Computed values

With r2SCANh, we obtain for Bi8AuSc7(BO3)16 (No. 2) a V/N of 11.4 Å³ per atom.
Calculations on titanium vanadium nitride (TiVN2) (No. 166) (without spin polarization) with r2SCAN meta-GGA yield a ρ of 5.83 g/cm3, a cohesive energy per atom of 6.29 eV atom⁻¹ and a D(E_F) of 0.539 per eV per atom.
With r2SCAN+rVV10, we obtain for the (100) face of potassium gallium arsenide (K3GaAs2) (No. 72) an ionization potential (semilocal DFT) of 2.43 eV and an electron affinity χ from a semilocal functional of 1.32 eV.
Calculations on Tl4Al2SiTe2S5 (No. 2) with r2SCAN meta-GGA yield a ρ of 5.22 g/cm3, an energy relative to the most stable decomposition products of 31 meV per atom and a cohesive energy per atom of 3.58 eV atom⁻¹.
Calculations on CsK4Zr8W52Bi8 (No. 123) with r2SCAN+rVV10 (remark: the magnetic order is undecided) yield a magnetic moment of 0.01 μ_B/atom.
With r2SCAN meta-GGA, we obtain for intermetallic CaPd3Be2 (No. 191) a V/N of 15.0 Å³ per atom.
With r2SCAN meta-GGA, we obtain for Zn5I2O12 (R-3) a shear modulus of elasticity of 43 GPa and a modulus of elasticity of 116 GPa.
Calculations on HfVO4F (No. 85) with r2SCAN+rVV10 yield a shear modulus of elasticity of 44 GPa and a modulus of elasticity of 100 GPa.